First-principles data

Cu₂Ga₂STe₃ (No. 5), under +1.8% shear between [100] and [010] by DFT-PBEsol -> lowest Γ-point phonon frequency excluding acoustic modes (imaginary reported as negative) 59.55 cm^-1
Nb₂Ta₂CN₂ (No. 44) by DFT-r2SCAN -> density of states within about 0.2 eV of the Fermi energy 0.420 states/eV per atom
PbZn₃Te₄ (No. 160) by DFT-PBEsol -> volume 32 Å³ per atom
RbCaCO3F (P-6m2) by DFT-PBEsol -> compression modulus 56 GPa
K₂YO₆Cl (No. 225) by DFT-PBEsol -> polycrystalline P-wave velocity 7.625 km/s, transverse sound velocity vt of the polycrystalline aggregate 4.542 km/s, Debye temperature from elastic constants 655.4 K
MnCo4Tl2In (Pmmm) by DFT-HSE06 (remark: doubtful: the cell isn't fully relaxed) -> calculated E_gap 0.0 eV
K₃AgBr₃I (No. 8) by r2SCAN+SOC -> hole eff. mass (directional harmonic avg.) 3.681 m_0
Ti3Sn (Pmmn) by DFT-PBEsol -> room-temperature resistivity 114 micro-ohm cm